DFT results

## dissociation of adsorbed CH<sub>3</sub>NCH into adsorbed CH<sub>3</sub>NC and H on Mo(111)
rev-vdW-DF2 results
remark: not checked against measurements
reaction energy (each species adsorbed separately): -0.39 eV